{"formula": "hydroxylated bixbyite In2O3(111), with 3.4 bridging OH per nm²", "case": "surface In atom (bonded to 5 O, and to N of the adsorbate; 1.5 Å below the adsorbate-free surface's top heavy atom) beside the adsorbed product of the step O-H* + Ta(NMe2)5 → O-Ta(NMe2)4* + HNMe2, coverage 0.56 per nm²", "xc": "r2SCAN+rVV10", "remark": "the product may have lower forms", "shortest In–O bond [angstrom]": 2.14, "largest bonded In–O distance [angstrom]": 2.35, "surface–adsorbate In–N bond length [angstrom]": 2.36}